{"formula": "the gas-phase protolysis Al(CH3)3 + CH3OH → Al(CH3O)(CH3)2 + CH4", "xc": "transition-state theory with Eckart tunneling on CCSD(T)//ωB97X-D3(BJ)", "remark": "the same calculation in ωB97M-V missed its lab check on rates; overstated, as the saddle lies below the reactants", "log₁₀ of the rate coefficient in cm³ molecule⁻¹ s⁻¹ at 100 °C in the high-pressure limit": -12.0, "log₁₀ of the rate coefficient in cm³ molecule⁻¹ s⁻¹ at 200 °C in the high-pressure limit": -12.4, "log₁₀ of the rate coefficient in cm³ molecule⁻¹ s⁻¹ at 300 °C in the high-pressure limit": -12.6, "log₁₀ of the rate coefficient in cm³ molecule⁻¹ s⁻¹ at 400 °C in the high-pressure limit": -12.7}
{"formula": "gas-phase reaction BBr3 + HCl → BBr2Cl + HBr", "xc": "transition-state theory with Eckart tunneling on ωB97M-V//ωB97X-D3(BJ)", "remark": "this method missed its lab check on rates", "log₁₀ of the rate coefficient in cm³ molecule⁻¹ s⁻¹ at 100 °C in the high-pressure limit": -24.9, "log₁₀ of the rate coefficient in cm³ molecule⁻¹ s⁻¹ at 200 °C in the high-pressure limit": -22.3, "log₁₀ of the rate coefficient in cm³ molecule⁻¹ s⁻¹ at 300 °C in the high-pressure limit": -20.6, "log₁₀ of the rate coefficient in cm³ molecule⁻¹ s⁻¹ at 400 °C in the high-pressure limit": -19.4}
{"formula": "gas-phase reaction C6H5NH2 + SiH(OSiH3)3 → H2 + Si(OSiH3)3(NHC6H5)", "case": "second reactant: a molecular model of a hydride; surface modeled: silica", "xc": "transition-state theory with Eckart tunneling on r2SCAN-D4//ωB97X-D3(BJ)", "remark": "not checked against measurements", "log₁₀ of the rate coefficient in cm³ molecule⁻¹ s⁻¹ at 100 °C in the high-pressure limit": -36.3, "log₁₀ of the rate coefficient in cm³ molecule⁻¹ s⁻¹ at 200 °C in the high-pressure limit": -32.3, "log₁₀ of the rate coefficient in cm³ molecule⁻¹ s⁻¹ at 300 °C in the high-pressure limit": -29.5, "log₁₀ of the rate coefficient in cm³ molecule⁻¹ s⁻¹ at 400 °C in the high-pressure limit": -27.6}
{"formula": "protolytic ligand substitution of TiF4(g) with HN(CH3)2(g) that produces Ti(N(CH3)2)F3(g) and releases HF(g)", "xc": "transition-state theory with Eckart tunneling on PBE0-D3(BJ)//ωB97X-D3(BJ)", "remark": "the same calculation in ωB97M-V missed its lab check on rates", "log₁₀ of the rate coefficient in cm³ molecule⁻¹ s⁻¹ at 100 °C in the high-pressure limit": -21.8, "log₁₀ of the rate coefficient in cm³ molecule⁻¹ s⁻¹ at 200 °C in the high-pressure limit": -20.1, "log₁₀ of the rate coefficient in cm³ molecule⁻¹ s⁻¹ at 300 °C in the high-pressure limit": -19.0, "log₁₀ of the rate coefficient in cm³ molecule⁻¹ s⁻¹ at 400 °C in the high-pressure limit": -18.1}
{"formula": "oxidative addition reaction RhCl(CO) + NH3 → RhH(NH2)Cl(CO) in the gas phase", "xc": "transition-state theory with Eckart tunneling on CCSD(T)//ωB97X-D3(BJ)", "remark": "the same calculation in ωB97M-V missed its lab check on rates; needs a change of spin, so may be far slower; may be far slower at low pressure; its basis overbinds saddles with such heavy atoms, so the barrier is probably too low", "log10 of the HPL rate coefficient (cm³ molecule⁻¹ s⁻¹) on the singlet PES at 100 °C": -14.0, "log10 of the HPL rate coefficient (cm³ molecule⁻¹ s⁻¹) on the singlet PES at 200 °C": -13.7, "log10 of the HPL rate coefficient (cm³ molecule⁻¹ s⁻¹) on the singlet PES at 300 °C": -13.5, "log10 of the HPL rate coefficient (cm³ molecule⁻¹ s⁻¹) on the singlet PES at 400 °C": -13.3}
{"formula": "gas-phase reaction TiBr4 + HI → TiBr3I + HBr", "xc": "transition-state theory with Eckart tunneling on PBE0-D3(BJ)//ωB97X-D3(BJ)", "remark": "the same calculation in ωB97M-V missed its lab check on rates", "log₁₀ of the rate coefficient in cm³ molecule⁻¹ s⁻¹ at 100 °C in the high-pressure limit": -19.4, "log₁₀ of the rate coefficient in cm³ molecule⁻¹ s⁻¹ at 200 °C in the high-pressure limit": -17.8, "log₁₀ of the rate coefficient in cm³ molecule⁻¹ s⁻¹ at 300 °C in the high-pressure limit": -16.8, "log₁₀ of the rate coefficient in cm³ molecule⁻¹ s⁻¹ at 400 °C in the high-pressure limit": -16.0}
{"formula": "the gas-phase oxidative addition Ru(C2H5)Cp(CO) + SiH4 → RuH(C2H5)(SiH3)Cp(CO)", "xc": "transition-state theory with Eckart tunneling on r2SCAN-D4//ωB97X-D3(BJ)", "remark": "the same calculation in ωB97M-V missed its lab check on rates; part of the path wasn't followed, so the barrier may be higher; may be far slower at low pressure", "log₁₀ of the rate coefficient in cm³ molecule⁻¹ s⁻¹ at 100 °C in the high-pressure limit": -19.1, "log₁₀ of the rate coefficient in cm³ molecule⁻¹ s⁻¹ at 200 °C in the high-pressure limit": -17.6, "log₁₀ of the rate coefficient in cm³ molecule⁻¹ s⁻¹ at 300 °C in the high-pressure limit": -16.6, "log₁₀ of the rate coefficient in cm³ molecule⁻¹ s⁻¹ at 400 °C in the high-pressure limit": -15.9}
{"formula": "gas-phase abstraction Ru(cymene)(tmm) + OH → Ru(cyclo[C(C(CH3)2)CHCHC(CH3)CHCH])(tmm) + H2O", "case": "cymene: p-cymene, tmm: trimethylenemethane", "xc": "transition-state theory with Eckart tunneling on PBE0-D3(BJ)//ωB97X-D3(BJ)", "remark": "not checked against measurements; overstated, as the saddle lies below the reactants", "log₁₀ of the rate coefficient in cm³ molecule⁻¹ s⁻¹ at 100 °C in the high-pressure limit": -9.3, "log₁₀ of the rate coefficient in cm³ molecule⁻¹ s⁻¹ at 200 °C in the high-pressure limit": -9.5, "log₁₀ of the rate coefficient in cm³ molecule⁻¹ s⁻¹ at 300 °C in the high-pressure limit": -10.0, "log₁₀ of the rate coefficient in cm³ molecule⁻¹ s⁻¹ at 400 °C in the high-pressure limit": -10.3}
{"formula": "gas-phase reaction Al(CH3CH(CH3)O)(CH3)2 + Si(O)(OSiH3)3 → Al(CH3CH(CH2)O)(CH3)2 + Si(OH)(OSiH3)3", "case": "second reactant: a molecular model of a non-bridging oxygen, which is an Si-O radical; surface modeled: silica", "xc": "transition-state theory with Eckart tunneling on r2SCAN-D4//ωB97X-D3(BJ)", "remark": "not checked against measurements; in ωB97M-V at 300 °C it's limited by collisions, so only an upper bound; the pair has a much lower bound form, so the molecule may stay on the site instead; overstated, as the saddle lies below the reactants; the pair may be trapped as a complex", "log₁₀ of the rate coefficient in cm³ molecule⁻¹ s⁻¹ at 100 °C in the high-pressure limit": -9.6, "log₁₀ of the rate coefficient in cm³ molecule⁻¹ s⁻¹ at 200 °C in the high-pressure limit": -9.5, "log₁₀ of the rate coefficient in cm³ molecule⁻¹ s⁻¹ at 300 °C in the high-pressure limit": -9.5, "log₁₀ of the rate coefficient in cm³ molecule⁻¹ s⁻¹ at 400 °C in the high-pressure limit": -9.5}
{"formula": "oxidative addition reaction IrCl(CO)2 + HCl → IrHCl2(CO)2 in the gas phase", "xc": "transition-state theory with Eckart tunneling on PW6B95-D3(BJ)//ωB97X-D3(BJ)", "remark": "the same calculation in ωB97M-V missed its lab check on rates; overstated, as the saddle lies below the reactants; may be far slower at low pressure", "log₁₀ of the rate coefficient in cm³ molecule⁻¹ s⁻¹ at 100 °C in the high-pressure limit": -10.6, "log₁₀ of the rate coefficient in cm³ molecule⁻¹ s⁻¹ at 200 °C in the high-pressure limit": -11.2, "log₁₀ of the rate coefficient in cm³ molecule⁻¹ s⁻¹ at 300 °C in the high-pressure limit": -11.5, "log₁₀ of the rate coefficient in cm³ molecule⁻¹ s⁻¹ at 400 °C in the high-pressure limit": -11.7}
{"formula": "formation of Nb((CH3)3CNH)(N(CH3)2)3(OH) from Nb((CH3)3CN)(N(CH3)2)3 and H2O in the gas phase", "xc": "transition-state theory with Eckart tunneling on r2SCAN-D4//ωB97X-D3(BJ)", "remark": "not checked against measurements; may be far slower at low pressure", "log₁₀ of the rate coefficient in cm³ molecule⁻¹ s⁻¹ at 100 °C in the high-pressure limit": -15.2, "log₁₀ of the rate coefficient in cm³ molecule⁻¹ s⁻¹ at 200 °C in the high-pressure limit": -14.8, "log₁₀ of the rate coefficient in cm³ molecule⁻¹ s⁻¹ at 300 °C in the high-pressure limit": -14.6, "log₁₀ of the rate coefficient in cm³ molecule⁻¹ s⁻¹ at 400 °C in the high-pressure limit": -14.3}
{"formula": "gas-phase reaction MoCl5 + H2O2 → Mo(OOH)Cl4 + HCl", "xc": "transition-state theory with Eckart tunneling on PW6B95-D3(BJ)//ωB97X-D3(BJ)", "remark": "the same calculation in ωB97M-V missed its lab check on rates", "log₁₀ of the rate coefficient in cm³ molecule⁻¹ s⁻¹ at 100 °C in the high-pressure limit": -17.8, "log₁₀ of the rate coefficient in cm³ molecule⁻¹ s⁻¹ at 200 °C in the high-pressure limit": -17.2, "log₁₀ of the rate coefficient in cm³ molecule⁻¹ s⁻¹ at 300 °C in the high-pressure limit": -16.7, "log₁₀ of the rate coefficient in cm³ molecule⁻¹ s⁻¹ at 400 °C in the high-pressure limit": -16.3}